Simulation summary

We ran r2SCAN on the (0001) facet of Hg3Ti6N4 (space group P63/mmc, No. 194) and found that its specific surface energy is 0.80 J m-2.